{"formula": "Sn2GeSi", "sg": "P3m1", "case": "(0001)-plane biaxial strain: -0.75%", "xc": "LAK", "energy relative to the unstrained cell [meV/atom]": 1.440, "mean in-plane stress, positive in tension [GPa]": -1.077}
{"formula": "Hf2ZrSe6", "sg": "P-3m1", "case": "(0001)-plane biaxial strain: +1.6%", "xc": "rev-vdW-DF2", "energy relative to the unstrained cell [meV/atom]": 5.471, "mean in-plane stress, positive in tension [GPa]": 2.094}
{"formula": "rhombohedral BaTiO3", "case": "under uniaxial strain of -1.2% in the [1-100] direction", "xc": "SevenNet-l3i5 (machine-learned potential)", "energy relative to the unstrained cell [meV/atom]": 0.411, "uniaxial stress, positive in tension [GPa]": -1.027}
{"formula": "HfZrNi2Si4", "sg": "Pm", "case": "biaxially strained by +3% in the (001) plane, cell otherwise fixed", "xc": "PET-OMat-S (machine-learned potential)", "energy relative to the unstrained cell [meV/atom]": 24.91, "mean in-plane stress, positive in tension [GPa]": 8.564}
{"formula": "TaNb3N4", "sg": "Pmm2", "case": "(001)-plane biaxial strain: -2%", "xc": "DFT-PBE", "remark": "doubtful", "energy relative to the unstrained cell [meV/atom]": 18.24}
{"formula": "Zn3S2Se", "sg": "P3m1", "case": "-1.5% biaxial strain in the (0001) plane", "xc": "PET-MAD-S 1.6 (machine-learned potential)", "energy relative to the unstrained cell [meV/atom]": 4.291, "mean in-plane stress, positive in tension [GPa]": -2.252}
{"formula": "Bi2Te2Se", "case": "sheet, under an in-plane biaxial strain of +0.8%", "xc": "PET-MAD-S 1.6 (machine-learned potential)", "energy relative to the unstrained cell [meV/atom]": 0.827, "mean in-plane stress, positive in tension [N/m]": 0.501}
{"formula": "SnGeSi4", "sg": "P3m1", "case": "+1.5% uniaxial strain along [1-100]", "xc": "DFT-r2SCAN", "energy relative to the unstrained cell [meV/atom]": 2.204, "uniaxial stress, positive in tension [GPa]": 2.060}
{"formula": "RuCo2NiSi8", "sg": "C2/m", "case": "+1% biaxial strain in the (010) plane", "xc": "SevenNet-0 (machine-learned potential)", "energy relative to the unstrained cell [meV/atom]": 0.516, "mean in-plane stress, positive in tension [GPa]": 0.534}
{"formula": "CdZnSSe", "sg": "P3m1", "case": "-3.6% uniaxial strain along [0001], other dimensions held", "xc": "PET-MAD-S 1.6 (machine-learned potential)", "energy relative to the unstrained cell [meV/atom]": 10.97, "uniaxial stress, positive in tension [GPa]": -4.098}
{"formula": "gahnite (ZnAl2O4)", "case": "(001)-plane biaxial strain: -2.4%", "xc": "PET-OMAD-S+D3(BJ) (machine-learned potential)", "energy relative to the unstrained cell [meV/atom]": 9.482, "mean in-plane stress, positive in tension [GPa]": -6.937}
{"formula": "CsI", "sg": "Fm-3m", "case": "+3% biaxial strain in the (111) plane, other dimensions held", "xc": "DFT-PBEsol", "energy relative to the unstrained cell [meV/atom]": 6.106, "mean in-plane stress, positive in tension [GPa]": 0.560}
{"formula": "GeSi3O8", "sg": "C2/m", "case": "biaxially strained by +2.4% in the (001) plane, cell otherwise fixed", "xc": "PET-OMat-S (machine-learned potential)", "energy relative to the unstrained cell [meV/atom]": 19.10, "mean in-plane stress, positive in tension [GPa]": 14.33}
{"formula": "ScSr2TaO6", "sg": "Pmm2", "case": "under uniaxial strain of +0.5% in the [100] direction", "xc": "PET-OMat-S (machine-learned potential)", "energy relative to the unstrained cell [meV/atom]": 0.275, "uniaxial stress, positive in tension [GPa]": 1.316}
{"formula": "Si2GeO6", "sg": "C222", "case": "+2% biaxial strain in the (010) plane, other dimensions held", "xc": "DFT-r2SCAN", "energy relative to the unstrained cell [meV/atom]": 9.970, "mean in-plane stress, positive in tension [GPa]": 5.820}
{"formula": "ThGeO4", "sg": "I41/amd", "case": "-1% uniaxial strain along [100]", "xc": "SevenNet-0 (machine-learned potential)", "energy relative to the unstrained cell [meV/atom]": 1.029, "uniaxial stress, positive in tension [GPa]": -2.260}
{"formula": "YSc4Al2N7", "sg": "I4mm", "case": "biaxially strained by -2.4% in the (100) plane, cell otherwise fixed", "xc": "SevenNet-l3i5 (machine-learned potential)", "energy relative to the unstrained cell [meV/atom]": 19.64, "mean in-plane stress, positive in tension [GPa]": -12.29}
{"formula": "LiFe2ZnAs2", "sg": "P4mm", "case": "under uniaxial strain of +2% in the [001] direction", "xc": "MACE-MPA-0 (machine-learned potential)", "energy relative to the unstrained cell [meV/atom]": 1.980, "uniaxial stress, positive in tension [GPa]": 2.160}
{"formula": "Ta3NbO10", "sg": "Pm", "case": "+1% uniaxial strain along [010]", "xc": "DFT-PBE", "energy relative to the unstrained cell [meV/atom]": 2.591, "uniaxial stress, positive in tension [GPa]": 6.207}
{"formula": "BaSrRu2O6", "sg": "Amm2", "case": "(001)-plane biaxial strain: -1.2%", "xc": "MACE-MPA-0 (machine-learned potential)", "energy relative to the unstrained cell [meV/atom]": 3.053, "mean in-plane stress, positive in tension [GPa]": -3.096}
{"formula": "Al2NP", "sg": "P3m1", "case": "(10-10)-plane biaxial strain: -1.5%", "xc": "DFT-r2SCAN", "energy relative to the unstrained cell [meV/atom]": 5.651, "mean in-plane stress, positive in tension [GPa]": -4.082}
{"formula": "In2Ga2SeTe3", "sg": "Fmm2", "case": "(001)-plane biaxial strain: -1.2%", "xc": "DFT-PBEsol", "energy relative to the unstrained cell [meV/atom]": 2.083, "mean in-plane stress, positive in tension [GPa]": -0.923}
{"formula": "MgZnO2", "sg": "R3m", "case": "(10-10)-plane biaxial strain: -0.75%", "xc": "DFT-PBEsol", "energy relative to the unstrained cell [meV/atom]": 0.869, "mean in-plane stress, positive in tension [GPa]": -1.426}
{"formula": "CaBe2As2", "sg": "P-3m1", "case": "under uniaxial strain of -2% in the [0001] direction", "xc": "DFT-r2SCAN", "energy relative to the unstrained cell [meV/atom]": 3.276, "uniaxial stress, positive in tension [GPa]": -2.921}